{"compound": "OH-terminated SiO2(101) (α-cristobalite, single silanols, 4.9 OH nm⁻²)", "system": "etch step (*O)2(*S)SiF + HF(g) → (*O)2SiF2 + *SH (HF breaking the Si-S back bond; S in place of one of the site's O neighbours), computational cell spanning 1.63 nm² in the surface plane", "method": "transition-state theory on RPBE//r2SCAN+rVV10", "remark": "r2SCAN+rVV10 missed its lab check on barriers; a higher saddle may lie on the way", "log10 of the reaction rate per free site in s⁻¹ from the gas phase at 1 Torr and 250 °C": -9.9, "log10 of the reaction rate per free site in s⁻¹ from the gas phase at 1 Torr and 600 °C": -4.9, "log₁₀ of the surface reaction rate constant k (s⁻¹) from the adsorbed state at 25 °C": -15.3, "log₁₀ of the surface reaction rate constant k (s⁻¹) from the adsorbed state at 250 °C": -3.3, "log₁₀ of the surface reaction rate constant k (s⁻¹) from the adsorbed state at 600 °C": 3.1}
{"compound": "bare Ge(001)-2×1 surface", "system": "reaction SiHCl3(g) → SiCl3* + H* (dissociative adsorption) at neighbouring atoms of two dimers in one row (bare Ge and bare Ge), cell cross-section 2.56 nm² parallel to the surface", "method": "transition-state theory on RPBE//r2SCAN+rVV10", "remark": "r2SCAN+rVV10 missed its lab check on barriers", "log10 of the reaction rate per free site in s⁻¹ from the gas at 1 Torr and 300 °C": -5.7, "log10 of the reaction rate per free site in s⁻¹ from the gas at 1 Torr and 400 °C": -4.6, "log10 of the reaction rate per free site in s⁻¹ from the gas at 1 Torr and 500 °C": -3.9}
{"compound": "(2×1) Si(100) with H on every dimer atom, one each", "system": "etch step (*Ge)2(*GeH)SiH + HCl(g) → (*Ge)2SiHCl + *GeH2 (HCl breaking the Si-Ge dimer bond; Ge in place of three of the site's Si neighbours), simulation cell with a 1.18 nm² cross-section parallel to the surface", "method": "transition-state theory on rev-vdW-DF2//r2SCAN+rVV10", "remark": "r2SCAN+rVV10 missed its lab check on barriers", "log10 of the reaction rate per free site (s⁻¹) from the gas at 1 Torr and 25 °C": -14.7, "log10 of the reaction rate per free site (s⁻¹) from the gas at 1 Torr and 250 °C": -7.0, "log10 of the reaction rate per free site (s⁻¹) from the gas at 1 Torr and 600 °C": -2.8, "log10 k (k in s⁻¹) at 25 °C, starting from the adsorbed state": -8.2}
{"compound": "otherwise H-covered 4H-SiC(000-1)", "system": "reaction SiH3CH3(g) → SiH2CH3* + H* (dissociative adsorption) at two neighbouring top atoms (bare C and bare C), 0.98 nm² cell", "method": "transition-state theory on RPBE//r2SCAN+rVV10", "remark": "r2SCAN+rVV10 missed its lab check on barriers; a spin crossing wasn't calculated; its electronic state is in doubt", "log10 of the reaction rate per free site in s⁻¹ from the gas at 1 Torr and 1100 °C": 0.7, "log10 of the reaction rate per free site in s⁻¹ from the gas at 1 Torr and 1350 °C": 1.1, "log10 of the reaction rate per free site in s⁻¹ from the gas at 1 Torr and 1600 °C": 1.4}
{"compound": "otherwise H-terminated Si(110)", "system": "reaction SiH2Cl2(g) → SiH2Cl* + Cl* (dissociative adsorption; SiH2Cl goes to the Ge atom and Cl to the Si atom) at two bonded surface atoms (bare Si and bare Ge), cell cross-section 1.25 nm² parallel to the surface", "method": "transition-state theory on rev-vdW-DF2//r2SCAN+rVV10", "remark": "r2SCAN+rVV10 missed its lab check on barriers", "log10 of the reaction rate per free site in s⁻¹ from the gas at 1 Torr and 400 °C": 1.2, "log10 of the reaction rate per free site in s⁻¹ from the gas at 1 Torr and 600 °C": 1.1, "log10 of the reaction rate per free site in s⁻¹ from the gas at 1 Torr and 800 °C": 1.2, "log10 of the reaction rate per free site in s⁻¹ from the gas at 1 Torr and 1000 °C": 1.2, "log10 k (s⁻¹) for barrier crossing from the adsorbed state, 400 °C": 9.9, "log10 k (s⁻¹) for barrier crossing from the adsorbed state, 600 °C": 10.3}